Computed values

1. amorphous InGaZnO$_{4}$, O atom (bonded to 2 In and 1 Zn; to 3 In and 1 Zn without the defect; 2.78 Å from the defect) at interstitial H (charge -1; as H on metal; nearest metals In at 1.8 Å, In at 1.9 Å, Ga at 3.1 Å, Ga at 3.2 Å and Zn at 3.4 Å): r²SCAN (remark: such values missed their lab check; a learned potential made the glass; usually not the lowest form at this charge; includes a lasting rearrangement of the glass) C_Q(¹⁷O) 5.35 MHz, quadrupolar asymmetry parameter η$_{Q}$ 0.21